Simulation summary

Si(001)-(2×1) with first-layer atoms of Ge and all other surface sites capped by H, reaction SiH2* → Si* + H2(g) (elimination from an adsorbed fragment; the group's H leaves with one of its own H atoms) bridging the two atoms of one dimer (Ge and Ge), periodic surface cell, 2.36 nm² / rev-vdW-DF2//r2SCAN+rVV10 (remark: not checked against measurements; a higher saddle may lie on the way) / activation energy E_a: 1.66 eV / activation energy of the reverse reaction starting from the adsorbed products: 0.44 eV